Q: What does r2SCAN+rVV10 give for Sb4SeS5 [Pmn21]?
A: The D$_{calc}$ is 4.81 g/cm3, the energy above the lowest-energy combination of other phases is 6 meV/atom and the cohesive energy E$_{c}$ is 3.24 eV per atom.

Q: What does r2SCAN meta-GGA give for N$_{3}$ScZr$_{2}$ [Pnnm, #58]?
A: The D$_{calc}$ is 6.31 g/cm3, the energy above the lowest-energy combination of other phases is -4 meV/atom, the cohesive energy E$_{c}$ is 7.02 eV per atom and the DOS at the Fermi level is 0.14 per eV per atom.

Q: What does r2SCAN meta-GGA give for AlAu$_{2}$CoO$_{4}$ [P2/m, #10]?
A: The D$_{calc}$ is 10.23 g/cm3, the energy above the lowest-energy combination of other phases is 5 meV/atom and the cohesive energy E$_{c}$ is 4.80 eV per atom.

Q: What does r2SCAN meta-GGA give for Bi$_{2}$O$_{3}$ [Fd$\bar{3}$m, #227]?
A: The D$_{calc}$ is 8.54 g/cm3, the energy above the lowest-energy combination of other phases is 36 meV/atom and the cohesive energy E$_{c}$ is 3.86 eV per atom.
In experiments on Bi2O3 (P21/c), the cohesive energy is 3.61 eV per atom (heats of formation). In experiments on Bi2O3 (bismite, P21/c), the density is 9 g/cm³.

Q: What does r2SCAN meta-GGA give for wurtzite OZn?
A: The D$_{calc}$ is 5.72 g/cm3, the energy above the lowest-energy combination of other phases is -971 meV/atom and the cohesive energy E$_{c}$ is 3.79 eV per atom.
Experimentally, it has a density of 5606 kg/m³, or 5.606 g/cm³ (hexagonal, 293 K) and a cohesive energy of 728.18 kJ/mol (atomisation enthalpy at 298 K).

Task: estimate the DFT (PBEsol) result for AgIn$_{3}$ [Pm$\bar{3}$m, #221].
Answer: D$_{calc}$ 8.30 g/cm3, energy above the lowest-energy combination of other phases 95 meV/atom and DOS at the Fermi level 0.46 per eV per atom

Task: estimate the r2SCAN meta-GGA result for Mg2VN2F [P63/mmc].
Answer: D$_{calc}$ 4.14 g/cm3, energy above the lowest-energy combination of other phases 161 meV/atom and cohesive energy E$_{c}$ 4.73 eV per atom

Q: What does r2SCAN meta-GGA give for Li3BO [P-3m1]?
A: The D$_{calc}$ is 1.74 g/cm3, the energy above the lowest-energy combination of other phases is 32 meV/atom, the cohesive energy E$_{c}$ is 4.00 eV per atom and the DOS at the Fermi level is 0.05 per eV per atom.